With DFT (r2SCAN), we obtain for N1 Ni4 [Pm-3m, no. 221] (+2.4% biaxial strain in the (001) plane) a volume of 10.4 Å³ per atom.

With TPSS, we obtain for Ge1 Mn1 Sc1 [P-62m, no. 189] (remark: doubtful: it includes the strain energy of another functional's geometry) a formation energy of -0.56 eV per atom.

Calculations on ZrVPb [I4/mmm] (on the lattice of ZrVSb) with hybrid DFT (HSE06) (remark: without LO-TO splitting) yield a highest zone-center phonon of 293 cm⁻¹.

Calculations on Ca4 Mg1 Te5 [R-3m, no. 166] with GAM yield an electron effective mass of 0.44 electron masses.